Calculated properties

Within transition-state theory on ωB97M-V//r2SCAN+rVV10, the reaction O-H* + MoO2Cl2 → O-MoO2Cl* + HCl at a full inhibitor layer of aniline (bound by aniline + OH* → C6H6N* + H2O; 3.4 per nm²) on a-SiO2 with an OH site density of 4.1 sites/nm² (1.45 nm² periodic slab, gas held at 10 Pa) (remark: not checked against measurements; one patch of a glass that a learned potential made; the slab has a lower form; with estimated vibrations) is found to have a log10 of the net rate per site in s⁻¹, ignoring competing reactions (250 °C) of -11.0, a log10 of the net rate per site in s⁻¹, ignoring competing reactions (400 °C) of -8.6 and a log10 of the net rate per site in s⁻¹, ignoring competing reactions (550 °C) of -7.1.